Simulation summary

Within DD-r2SCAN, the Ti-vacancy pair (Ti$_\text{Ga}$–V$_\text{Ga}$) in beta-Ga$_{2}$O$_{3}$ [C2/m, No. 12] (lowest-energy configuration for each charge state) (remark: the spin is unsure; not checked against measurements) is found to have a relaxation volume (charge +1, Fermi level at the valence band top) of 0.2 Å³ and a relaxation volume (charge +1, Fermi level at the conduction band bottom) of 7.4 Å³.
the dissociation of adsorbed Hf(NH$_{3}$)F into adsorbed Hf(NH$_{2}$)F and H on the Hf/N-terminated HfN(100) surface was studied in harmonic transition-state theory on optB88-vdW//rev-vdW-DF2 (remark: the same calculation in rev-vdW-DF2 missed its lab check on barriers; the barrier may be too low, as DFT didn't follow the whole path), where its log10 of the forward rate constant in s⁻¹ (200 °C) equals 11.9, its log10 of the forward rate constant in s⁻¹ (300 °C) equals 12.0, its log10 of the forward rate constant in s⁻¹ (400 °C) equals 12.1 and its log10 of the backward rate constant in s⁻¹ (300 °C, per site at unit coverages) equals -5.1.